Simulation summary

When a neutral sulfur-site vacancy (site 1 of 3) in Zn6S3Se2Te (space group No. 8) (vs. pure elements, 36 atoms/cell) is calculated with SevenNet-0 (machine-learned potential), the formation energy is 3.34 eV.